Crystal; Case; Theory; Remark; Smallest bonded O–La distance [Å]; Longest O–La bond length [Å]
bare (0001)-oriented slab of hexagonal La2O3; "surface O atom (bonded to 4 La; 1.3 Å below the adsorbate-free surface's top heavy atom; one of 2 alike) beside reacted Si2Cl6 (split into Cl4Si2 (on La and O) and 2 × Cl (on La)), coverage 0.83 per nm²"; r2SCAN+rVV10; other products may be lower; 2.34; 2.38